Calculated properties

PET-MAD-S 1.6 (machine-learned potential) run on La8Te in P-62m, +4.5% shear strain between [11-20] and [1-100] finished: strain energy E_s = 2.566 meV per atom, σ_shear = 0.544 GPa